Simulation summary

We ran r²SCAN on Ru3Pt2 (P63/mmc) and found that its mass density is 16.17 g/cm³, its formation energy with respect to competing phases is 15 meV/atom, its crystal binding energy relative to isolated atoms is 6.06 eV per atom and its DOS(E_F) is 0.79 per eV per atom.

We ran HSE06 on YGeNbO₆ (#14) and found that its calculated energy band gap is 4.62 eV.